formula & symmetry & system & theory & local moment on the solute [μB] & change in the total moment from the defect [μB] \\
\hline
bcc elemental iron & #229 & scandium on a lattice site & RPBE & -0.3 & -3.9 \\
Ni & Fm-3m & S on Ni's site & PBEsol & 0.0 & -1.9 \\